We ran r²SCAN on lithium replacing gallium in GaN (charge -2, C3v symmetry, local vibrational mode: the 5th highest of 7, mostly of atoms other than the defect's Li, in a phonon gap) and found that its normalised kinetic energy distribution (KED) weight of the Ga atom contributing less to the mode out of 2 nearby is 0.02.